DFT results

formula & space group & theory & volume [Å³/atom] \\
\hline
Pb$_{4}$STe$_{3}$ & No. 6 & MACE-MPA-0 (machine-learned potential) & 33.9 \\
Au$_{3}$Ag$_{2}$In$_{2}$Si$_{3}$ & No. 6 & GGA-PBEsol & 18.6 \\